DFT results

Formula; Space group; System; experiment; Functional; Remark; Result
tetragonal Ge4S3Se; P4/mmm; -; -; MACE-MPA-0 (machine-learned potential); -; cell volume per atom 20.9 Å³ per atom
TiNbFe; Imma; -; -; r²SCAN; without LO-TO splitting; maximum zone-center phonon frequency (no LO-TO splitting) 346 1/cm
NbW2Mo2C5; P3m1; -; -; SCAN; -; density of states N(E) averaged over approximately EF ± 0.2 eV 0.274 states/eV per atom
Mg3BN3; P4/mmm; +3% biaxial strain in the (001) plane; Mg3BN3 (tetragonal, high-pressure phase): density = 2.75 g/cm³; HSE06; -; "lattice parameter a 3.173 Å; length of lattice vector c 7.770 Å; volumetric mass density 2.670 g/cm3; average distance from each atom to its closest neighbor 1.749 Å; d_min(B–first shell) 1.340 Å; distance from B to its farthest first-shell neighbor 1.340 Å"